Calculated properties

r²SCAN gives Ta$_{3}$RhAl$_{2}$C (Fd$\bar{3}$m) an interband ε2 (3 eV) of 13 and an interband ε2 (5 eV) of 8.1.